{"compound": "orthorhombic ordered AlP0.75As0.25", "space_group": "Amm2", "method": "PET-OMat-S (machine-learned potential)", "G_Hill [GPa]": 44.66, "E_VRH [GPa]": 112.7, "VRH Poisson's ratio": 0.262, "Vickers hardness H_V from an empirical formula [GPa]": 6.744, "longitudinal sound speed in the polycrystalline material [km s⁻¹]": 7.214, "speed of sound (shear waves, polycrystal) [km s⁻¹]": 4.096}
{"compound": "monoclinic Be1 Hg3 Se6 Zn2", "space_group": "Cm", "method": "PET-MAD-S 1.6+D3(BJ) (machine-learned potential)", "G_Hill [GPa]": 20.40, "E_VRH [GPa]": 54.55, "VRH Poisson's ratio": 0.337, "longitudinal sound speed in the polycrystalline material [km s⁻¹]": 3.485, "speed of sound (shear waves, polycrystal) [km s⁻¹]": 1.729, "θ_D from the mean sound velocity [K]": 198.5}